DFT results

1. cesium neodymium tin sulfide (CsNdSnS4) (P21/m, monoclinic): r²SCAN+rVV10 electron density of states mass 1.7 m_e, effective density of conduction states at 300 K 5.3e+19 per cm³, distance to the next conduction band 0.32 eV, hole mass 1.1 m_e, hole density of states mass 3.1 m_e, effective density of valence states at 300 K 1.4e+20 per cm³
2. silver palladium fluoride (Ag3PdF6) (P21/c, monoclinic): r²SCAN electron density of states mass 3.3 m_e, effective density of conduction states at 300 K 1.5e+20 per cm³, distance to the next conduction band of its spin 0.00 eV, distance to the conduction bottom of the other spin 0.37 eV, hole mass 1.9 m_e, hole density of states mass 1.2 m_e
3. AgNi2TeO6 (P1, triclinic): r²SCAN+U electron density of states mass 2.6 m_e, effective density of conduction states at 300 K 1.1e+20 per cm³, distance to the next conduction band of its spin 2.39 eV, distance to the conduction bottom of the other spin 1.46 eV, hole mass 1.9 m_e, hole density of states mass 1.6 m_e
4. RbGaPo2 (I4/mcm): r²SCAN+rVV10 electron density of states mass 0.26 m_e, effective density of conduction states at 300 K 3.3e+18 per cm³, distance to the next conduction band 1.83 eV, hole mass 0.65 m_e, hole density of states mass 2.2 m_e, effective density of valence states at 300 K 8e+19 per cm³